Calculated properties

crystal & space group & case & theory & E$_{f}$ [eV] \\
\hline
Ca$_{4}$CuGa & I422 & neutral vacant Cu site ($\mathrm{Va_{Cu}}$), 24 atoms per supercell, pure elements as reference & MACE-MPA-0 (machine-learned potential) & 0.4 \\